First-principles data

- melt-quenched amorphous InGaZnO$_4$ (quench rate 3 K/ps), O atom (bonded to 1 In, 2 Ga and 1 Zn; 2.82 Å from the defect) at an O vacancy (charge +2; the missing O was bonded to 2 In, 1 Ga and 1 Zn; nearest metals In at 2.3 Å, Zn at 2.4 Å, In at 2.4 Å, Ga at 2.7 Å and Zn at 3.2 Å): LAK on r2SCAN geometries (remark: such values missed their lab check; a learned potential made the glass) NQCC C_Q for ¹⁷O -3.39 MHz